{"compound": "C10H14MnO9", "space_group": "P-1", "method": "r²SCAN+rVV10", "effective mass of electrons [m0]": 7.60}
{"compound": "InPtDy", "space_group": "P6̄2m, no. 189", "method": "r²SCAN", "interband ε2 at 0.5 eV": 36, "interband ε2 at 0.75 eV": 26, "interband ε2 at 1 eV": 23, "interband ε2 at 1.25 eV": 19, "interband ε2 at 1.5 eV": 19, "interband ε2 at 2 eV": 18}